DFT results

* Pb₃Yb₅ (space group #193), dilute limit of S doping: r2SCAN (remark: it replaces Pb; with a chemical potential of -0.84 eV for the replaced atom) dissolution energy from the elemental solute -2.92 eV